Relaxed structures from a DFT study of the step Mo(CO)6 → Mo(CO)5* + CO* on bare W(110)

They can include metastable forms, forms that only their symmetry keeps from distorting, and reference structures, such as a clean host or a free molecule. Many lattices were held, and may come from another functional. Learned potentials proposed many of the starting structures, and made any amorphous part.

A slab (6 C, 1 Mo, 6 O and 64 W atoms), relaxed in r2SCAN+rVV10 with the first 32 atoms held:
77
Lattice="10.9511 0 0 -3.6504 10.3248 0 0 0 21" pbc="T T F"
W 0.913 1.291 4.75
W 3.65 1.291 4.75
W 6.388 1.291 4.75
W 9.126 1.291 4.75
W 0 3.872 4.75
W 2.738 3.872 4.75
W 5.475 3.872 4.75
W 8.213 3.872 4.75
W -0.913 6.453 4.75
W 1.825 6.453 4.75
W 4.563 6.453 4.75
W 7.301 6.453 4.75
W -1.825 9.034 4.75
W 0.913 9.034 4.75
W 3.65 9.034 4.75
W 6.388 9.034 4.75
W 0 0 6.985
W 2.738 0 6.985
W 5.476 0 6.985
W 8.213 0 6.985
W -0.913 2.581 6.985
W 1.825 2.581 6.985
W 4.563 2.581 6.985
W 7.301 2.581 6.985
W -1.825 5.162 6.985
W 0.913 5.162 6.985
W 3.65 5.162 6.985
W 6.388 5.162 6.985
W -2.738 7.744 6.985
W 0 7.744 6.985
W 2.738 7.744 6.985
W 5.475 7.744 6.985
W 0.936 1.268 9.226
W 3.655 1.285 9.249
W 6.403 1.337 9.182
W 9.125 1.308 9.233
W 0.02 3.848 9.237
W 2.739 3.856 9.228
W 5.484 3.896 9.217
W 8.223 3.886 9.188
W -0.929 6.42 9.185
W 4.561 6.489 9.181
W 7.288 6.459 9.211
W -1.826 9.009 9.204
W 0.897 9.015 9.207
W 3.633 9.049 9.238
W 6.388 9.041 9.214
W 1.826 6.454 9.258
W 10.041 2.552 11.34
W 9.084 5.141 11.329
W 6.391 5.173 11.332
W 8.197 7.719 11.342
W 5.589 0.106 11.377
W 4.55 2.651 11.401
W 0.799 5.091 11.391
W 3.633 5.194 11.424
W -0.082 7.686 11.379
W 5.424 7.745 11.351
W -3.631 10.3 11.354
W 4.623 10.286 11.355
W 1.874 2.522 11.505
W 7.308 2.615 11.483
W 2.732 7.768 11.455
W -0.968 10.259 11.454
C 0.663 9.311 12.661
C 2.457 4.43 12.782
C 5.969 1.63 12.932
O 1.183 8.071 13.027
O 1.427 3.902 13.313
O 7.003 2.199 13.489
Mo 4.007 0.978 13.59
C 2.123 0.647 14.33
C 3.984 2.698 14.69
O 1.099 0.522 14.836
C 4.948 0.06 15.14
O 4.015 3.621 15.363
O 1.856 9.828 15.964

A slab (6 C, 1 Mo, 6 O and 64 W atoms), relaxed in rev-vdW-DF2 with the first 32 atoms held:
77
Lattice="10.9511 0 0 -3.6504 10.3248 0 0 0 21" pbc="T T F"
W 0.913 1.291 4.75
W 3.65 1.291 4.75
W 6.388 1.291 4.75
W 9.126 1.291 4.75
W 0 3.872 4.75
W 2.738 3.872 4.75
W 5.475 3.872 4.75
W 8.213 3.872 4.75
W -0.913 6.453 4.75
W 1.825 6.453 4.75
W 4.563 6.453 4.75
W 7.301 6.453 4.75
W -1.825 9.034 4.75
W 0.913 9.034 4.75
W 3.65 9.034 4.75
W 6.388 9.034 4.75
W 0 0 6.985
W 2.738 0 6.985
W 5.476 0 6.985
W 8.213 0 6.985
W -0.913 2.581 6.985
W 1.825 2.581 6.985
W 4.563 2.581 6.985
W 7.301 2.581 6.985
W -1.825 5.162 6.985
W 0.913 5.162 6.985
W 3.65 5.162 6.985
W 6.388 5.162 6.985
W -2.738 7.744 6.985
W 0 7.744 6.985
W 2.738 7.744 6.985
W 5.475 7.744 6.985
W 0.937 1.269 9.236
W 6.402 1.337 9.193
W 9.124 1.308 9.242
W 0.021 3.847 9.245
W 2.741 3.855 9.24
W 5.484 3.896 9.224
W 8.222 3.884 9.199
W -0.928 6.419 9.196
W 4.56 6.487 9.191
W 7.289 6.458 9.22
W -1.826 9.01 9.212
W 0.898 9.016 9.219
W 3.632 9.048 9.248
W 6.387 9.041 9.225
W 3.655 1.284 9.261
W 1.826 6.453 9.268
W 5.59 0.101 11.404
W 10.045 2.552 11.362
W 4.55 2.652 11.421
W 0.798 5.097 11.407
W 9.083 5.142 11.353
W 3.633 5.193 11.447
W 6.389 5.174 11.353
W -0.08 7.69 11.401
W 5.428 7.743 11.374
W 8.199 7.72 11.365
W -3.631 10.301 11.378
W 4.627 10.286 11.377
W 1.873 2.52 11.533
W 7.313 2.611 11.5
W 2.736 7.765 11.478
W -0.968 10.259 11.473
C 0.653 9.316 12.7
C 2.447 4.418 12.812
C 5.954 1.65 12.961
O 1.181 8.068 13.065
O 1.41 3.893 13.354
O 7.002 2.212 13.519
Mo 4.004 0.98 13.622
C 2.116 0.636 14.363
C 3.99 2.696 14.739
O 1.09 0.499 14.882
C 4.953 0.062 15.167
O 4.038 3.617 15.429
O 1.875 9.831 15.997

A slab (6 C, 1 Mo, 6 O and 64 W atoms), relaxed in PBEsol with the first 32 atoms held:
77
Lattice="10.9511 0 0 -3.6504 10.3248 0 0 0 21" pbc="T T F"
W 0.913 1.291 4.75
W 3.65 1.291 4.75
W 6.388 1.291 4.75
W 9.126 1.291 4.75
W 0 3.872 4.75
W 2.738 3.872 4.75
W 5.475 3.872 4.75
W 8.213 3.872 4.75
W -0.913 6.453 4.75
W 1.825 6.453 4.75
W 4.563 6.453 4.75
W 7.301 6.453 4.75
W -1.825 9.034 4.75
W 0.913 9.034 4.75
W 3.65 9.034 4.75
W 6.388 9.034 4.75
W 0 0 6.985
W 2.738 0 6.985
W 5.476 0 6.985
W 8.213 0 6.985
W -0.913 2.581 6.985
W 1.825 2.581 6.985
W 4.563 2.581 6.985
W 7.301 2.581 6.985
W -1.825 5.162 6.985
W 0.913 5.162 6.985
W 3.65 5.162 6.985
W 6.388 5.162 6.985
W -2.738 7.744 6.985
W 0 7.744 6.985
W 2.738 7.744 6.985
W 5.475 7.744 6.985
W 0.937 1.266 9.211
W 3.656 1.283 9.238
W 6.403 1.343 9.164
W 9.125 1.308 9.216
W 0.022 3.844 9.22
W 2.739 3.856 9.211
W 5.484 3.898 9.2
W 8.223 3.884 9.173
W -0.929 6.416 9.171
W 1.823 6.455 9.241
W 4.56 6.49 9.163
W 7.287 6.457 9.194
W -1.826 9.007 9.186
W 0.896 9.016 9.193
W 6.389 9.041 9.198
W 3.63 9.051 9.222
W 10.044 2.55 11.31
W 9.085 5.138 11.299
W 6.392 5.179 11.299
W 5.426 7.745 11.317
W 8.196 7.717 11.311
W -3.632 10.298 11.325
W 4.63 10.288 11.32
W 5.598 0.118 11.354
W 4.546 2.665 11.371
W 0.802 5.087 11.362
W 3.632 5.203 11.39
W -0.086 7.678 11.351
W 2.728 7.77 11.42
W -0.969 10.245 11.42
W 1.875 2.518 11.481
W 7.312 2.611 11.453
C 0.664 9.319 12.615
C 2.453 4.398 12.727
C 5.941 1.665 12.883
O 1.181 8.075 12.98
O 1.4 3.884 13.256
O 6.987 2.232 13.445
Mo 3.994 0.978 13.537
C 2.122 0.611 14.242
C 3.927 2.656 14.67
O 1.101 0.455 14.767
C 4.884 0.088 15.106
O 3.925 3.557 15.387
O 1.754 9.878 15.981
